Relaxed structures from a DFT study of the reaction GeH4(g) → GeH3* + H* (dissociative adsorption; GeH3 goes to the In atom and H to the P atom) at two bonded surface atoms (bare In and bare P) on clean InP(110)

They can include metastable forms and reference structures, such as a clean host or a free molecule. Learned potentials proposed many of the starting structures, and made any amorphous part.

A slab (GeH16In30P30), relaxed in r2SCAN+rVV10 with the first 24 atoms held:
77
Lattice="12.4857 0 0 0 11.7716 0 0 0 25" pbc="T T F"
H 0 1.01 6
H 4.162 1.01 6
H 8.324 1.01 6
H 0 6.896 6
H 4.162 6.896 6
H 8.324 6.896 6
H 2.081 3.589 6.261
H 6.243 3.589 6.261
H 10.405 3.589 6.261
H 2.081 9.475 6.261
H 6.243 9.475 6.261
H 10.405 9.475 6.261
In 0 0 7.429
In 4.162 0 7.429
In 8.324 0 7.429
P 2.081 4.414 7.429
P 6.243 4.414 7.429
P 10.405 4.414 7.429
In 0 5.886 7.429
In 4.162 5.886 7.429
In 8.324 5.886 7.429
P 2.081 10.3 7.429
P 6.243 10.3 7.429
P 10.405 10.3 7.429
P -0.001 1.392 9.533
P 4.164 1.394 9.531
P 8.326 1.39 9.532
In 2.08 2.865 9.48
In 6.246 2.866 9.481
In 10.404 2.869 9.482
P 0.002 7.277 9.534
P 4.162 7.276 9.529
P 8.325 7.277 9.534
In 2.082 8.752 9.48
In 6.243 8.751 9.48
In 10.406 8.753 9.481
P 2.08 4.3 11.599
P 6.246 4.3 11.598
P 10.407 4.304 11.598
In 0.003 5.787 11.58
In 4.163 5.78 11.568
In 8.325 5.787 11.58
P 2.082 10.193 11.595
P 6.245 10.194 11.593
P 10.407 10.193 11.597
In 0.001 11.678 11.58
In 4.163 11.678 11.577
In 8.325 11.676 11.58
P 4.163 7.275 13.635
P 0.007 1.393 13.667
P 4.163 1.397 13.663
P 8.323 1.391 13.667
P 0.004 7.278 13.664
P 8.324 7.276 13.665
In 2.088 8.749 13.741
In 6.239 8.748 13.737
In 10.406 8.748 13.745
In 2.085 2.877 13.762
In 6.243 2.873 13.76
In 10.407 2.863 13.75
In 0.006 5.388 15.328
In 8.323 5.385 15.328
In 0 11.269 15.322
In 4.156 11.277 15.318
In 8.327 11.269 15.322
In 4.164 5.448 15.371
P 10.408 4.146 15.973
P 2.089 4.158 15.982
P 6.239 4.152 15.977
P 2.082 10.025 15.972
P 6.239 10.032 15.963
P 10.405 10.025 15.974
H 4.181 7.08 16.938
H 6.284 7.141 18.235
Ge 4.779 7.275 18.355
H 4.353 8.657 18.814
H 4.195 6.173 19.227

A slab (GeH16In30P30), relaxed in r2SCAN+rVV10 with the first 24 atoms held:
77
Lattice="12.4857 0 0 0 11.7716 0 0 0 25" pbc="T T F"
H 0 1.01 6
H 4.162 1.01 6
H 8.324 1.01 6
H 0 6.896 6
H 4.162 6.896 6
H 8.324 6.896 6
H 2.081 3.589 6.261
H 6.243 3.589 6.261
H 10.405 3.589 6.261
H 2.081 9.475 6.261
H 6.243 9.475 6.261
H 10.405 9.475 6.261
In 0 0 7.429
In 4.162 0 7.429
In 8.324 0 7.429
P 2.081 4.414 7.429
P 6.243 4.414 7.429
P 10.405 4.414 7.429
In 0 5.886 7.429
In 4.162 5.886 7.429
In 8.324 5.886 7.429
P 2.081 10.3 7.429
P 6.243 10.3 7.429
P 10.405 10.3 7.429
P -0.001 1.387 9.535
P 4.164 1.386 9.536
P 8.322 1.395 9.529
In 2.083 2.856 9.461
In 6.241 2.867 9.48
In 10.404 2.865 9.48
P 0 7.286 9.526
P 4.163 7.263 9.546
P 8.322 7.273 9.536
In 2.093 8.75 9.481
In 6.237 8.745 9.475
In 10.397 8.751 9.476
P 2.084 4.322 11.55
P 6.245 4.305 11.59
P 10.403 4.305 11.598
In 4.179 5.794 11.623
In 8.32 5.792 11.591
In 12.478 5.79 11.561
P 2.085 10.182 11.603
P 6.251 10.182 11.59
P 10.389 10.197 11.584
In 4.172 11.661 11.581
In 8.314 11.691 11.583
In 12.483 11.657 11.576
In 2.093 2.806 13.605
P 0 7.313 13.628
P 4.185 1.38 13.671
P 8.288 1.418 13.661
P 12.475 1.381 13.662
In 10.39 2.853 13.737
P 4.176 7.22 13.718
P 8.318 7.26 13.688
In 6.221 8.736 13.733
In 10.381 8.76 13.728
In 6.211 2.942 13.78
In 2.138 8.736 13.755
In 12.316 5.467 15.294
In 0.003 11.245 15.308
In 4.175 11.253 15.331
In 8.322 11.285 15.302
In 8.291 5.372 15.37
P 2.127 4.44 15.582
In 4.357 5.872 15.905
P 6.228 4.145 16.01
P 10.379 4.11 15.996
P 2.085 10.026 15.976
P 6.261 10.021 15.961
P 10.397 10.03 15.956
H 1.937 3.56 16.676
Ge 3.779 7.111 18.122
H 2.257 7.228 18.253
H 4.373 8.507 18.273
H 4.26 6.268 19.308

A slab (GeH16In30P30), relaxed in r2SCAN+rVV10 with the first 24 atoms held:
77
Lattice="12.4857 0 0 0 11.7716 0 0 0 25" pbc="T T F"
H 0 1.01 6
H 4.162 1.01 6
H 8.324 1.01 6
H 0 6.896 6
H 4.162 6.896 6
H 8.324 6.896 6
H 2.081 3.589 6.261
H 6.243 3.589 6.261
H 10.405 3.589 6.261
H 2.081 9.475 6.261
H 6.243 9.475 6.261
H 10.405 9.475 6.261
In 0 0 7.429
In 4.162 0 7.429
In 8.324 0 7.429
P 2.081 4.414 7.429
P 6.243 4.414 7.429
P 10.405 4.414 7.429
In 0 5.886 7.429
In 4.162 5.886 7.429
In 8.324 5.886 7.429
P 2.081 10.3 7.429
P 6.243 10.3 7.429
P 10.405 10.3 7.429
P 0 1.386 9.536
P 4.166 1.384 9.538
P 8.323 1.392 9.53
In 2.084 2.852 9.456
In 6.243 2.868 9.481
In 10.404 2.865 9.481
P 0 7.289 9.525
P 4.165 7.267 9.543
P 8.322 7.274 9.537
In 6.238 8.748 9.478
In 2.094 8.751 9.482
In 10.397 8.754 9.479
P 2.085 4.34 11.531
P 6.248 4.308 11.59
P 10.401 4.308 11.598
In 4.184 5.804 11.62
In 8.321 5.798 11.596
In 12.473 5.798 11.564
P 2.085 10.172 11.611
P 6.253 10.18 11.596
P 10.395 10.191 11.594
In 0.002 11.654 11.574
In 4.17 11.655 11.58
In 8.318 11.684 11.583
P 0.002 1.394 13.645
In 2.102 2.831 13.576
P 0.006 7.299 13.647
P 4.179 1.386 13.659
P 8.29 1.412 13.659
In 10.391 2.845 13.73
P 4.177 7.216 13.72
P 8.319 7.265 13.699
In 6.216 8.741 13.75
In 10.391 8.76 13.749
In 6.213 2.932 13.771
In 2.14 8.734 13.774
In 12.32 5.435 15.298
In 0.015 11.283 15.319
In 4.161 11.28 15.344
In 8.317 11.288 15.31
In 8.287 5.364 15.366
P 2.128 4.387 15.624
In 4.359 5.832 15.881
P 6.232 4.12 16.008
P 10.371 4.093 15.998
P 2.081 10.034 15.986
P 6.248 10.037 15.972
P 10.406 10.055 15.964
H 0.692 1.935 17.036
H 3.168 1.872 17.164
Ge 1.944 2.789 17.27
H 4.092 6.802 17.287
H 1.891 3.419 18.655

A slab (GeH16In30P30), relaxed in r2SCAN+rVV10 with the first 24 atoms held:
77
Lattice="12.4857 0 0 0 11.7716 0 0 0 25" pbc="T T F"
H 0 1.01 6
H 4.162 1.01 6
H 8.324 1.01 6
H 0 6.896 6
H 4.162 6.896 6
H 8.324 6.896 6
H 2.081 3.589 6.261
H 6.243 3.589 6.261
H 10.405 3.589 6.261
H 2.081 9.475 6.261
H 6.243 9.475 6.261
H 10.405 9.475 6.261
In 0 0 7.429
In 4.162 0 7.429
In 8.324 0 7.429
P 2.081 4.414 7.429
P 6.243 4.414 7.429
P 10.405 4.414 7.429
In 0 5.886 7.429
In 4.162 5.886 7.429
In 8.324 5.886 7.429
P 2.081 10.3 7.429
P 6.243 10.3 7.429
P 10.405 10.3 7.429
P 4.165 1.384 9.537
P 8.324 1.391 9.532
P 12.484 1.385 9.535
In 2.083 2.852 9.456
In 6.243 2.867 9.48
In 10.404 2.866 9.481
P 4.165 7.268 9.542
P 8.323 7.274 9.537
P 12.484 7.288 9.526
In 6.239 8.748 9.477
In 2.093 8.751 9.482
In 10.397 8.753 9.478
P 2.086 4.34 11.529
P 6.248 4.309 11.588
P 10.401 4.309 11.598
In 4.185 5.804 11.618
In 8.321 5.8 11.598
In 12.473 5.797 11.565
P 2.084 10.173 11.61
P 6.252 10.179 11.596
P 10.394 10.189 11.595
In 0 11.653 11.574
In 4.17 11.655 11.579
In 8.317 11.683 11.584
P 0.001 1.393 13.644
In 2.101 2.83 13.573
P 0.007 7.299 13.649
P 4.179 1.385 13.658
P 8.29 1.412 13.657
In 10.39 2.846 13.729
P 4.177 7.215 13.718
P 8.319 7.266 13.701
In 6.213 2.932 13.767
In 2.141 8.734 13.774
In 6.216 8.741 13.751
In 10.392 8.76 13.75
In 12.318 5.435 15.299
In 0.014 11.284 15.32
In 4.161 11.282 15.345
In 8.316 11.289 15.311
In 8.285 5.364 15.367
P 2.125 4.384 15.624
In 4.358 5.829 15.879
P 6.23 4.118 16.006
P 10.37 4.092 15.997
P 2.081 10.036 15.985
P 6.247 10.039 15.973
P 10.406 10.056 15.965
H 0.697 1.926 17.033
H 3.172 1.866 17.162
Ge 1.948 2.782 17.265
H 4.093 6.798 17.286
H 1.891 3.411 18.65
